Simulation summary

Compound, Method, Remark, Result
a single Mo adatom on one layer of pseudomorphic Pt on Ru(0001), r²SCAN+rVV10, the added element's arrangement is assumed, "closest Pt separation at the diffusion saddle point (lowest-barrier hop) 2.55 Å; saddle-point height over the outermost atom of the clean surface, lowest-energy hopping path 2.12 Å; net Bader charge at the saddle point of the lowest-energy hopping path 0.78 e; abs(μ_spin) on the adatom (Hirshfeld, easiest-hop saddle) 3.67 μ_B"
a single O adatom on Pt(111), r²SCAN+rVV10, the program warned about an electronic state, shortest distance to an Pt atom at the most stable adsorption site 2.03 Å; height above the topmost atom of the clean surface at the most stable adsorption site 1.13 Å; Bader charge at the preferred adsorption site -0.75 e; magnitude of the adatom's Hirshfeld magnetic moment (spin only) at the lowest-energy site 0.00 μ_B; relative energy of the hcp site with respect to the fcc site 0.526 eV
single adatom of Mo on Cu(100) with one quarter of its top-layer sites taken by Pt, r²SCAN+rVV10, functionals disagree on its spin; the added element's arrangement is assumed, shortest distance to an Pt atom at the most stable adsorption site 2.56 Å; height above the topmost atom of the clean surface at the most stable adsorption site 1.86 Å; Bader charge at the preferred adsorption site 0.53 e; magnitude of the adatom's Hirshfeld magnetic moment (spin only) at the lowest-energy site 3.72 μ_B
W adatom on a pseudomorphic monolayer of Pt on W(110), r²SCAN+rVV10, the added element's arrangement is assumed, shortest distance to an Pt atom at the most stable adsorption site 2.40 Å; height above the topmost atom of the clean surface at the most stable adsorption site 1.55 Å; Bader charge at the preferred adsorption site 0.88 e; magnitude of the adatom's Hirshfeld magnetic moment (spin only) at the lowest-energy site 1.00 μ_B